| formula | space group | theory | remark | hole effective mass mh* harmonically averaged over directions [m_0] |
|---|---|---|---|---|
| InYTe3 | Cc | PBE | doubtful | 0.608 |